Calculated properties

formula; symmetry; method; states at the Fermi level [per eV per atom]
tetragonal Y-Rh-Pt compound Y3Rh2Pt; P4/mmm; DFT (r2SCAN); 0.52
trigonal scandium zirconium nitride ScZrN; P3m1; DFT (r2SCAN); 0.53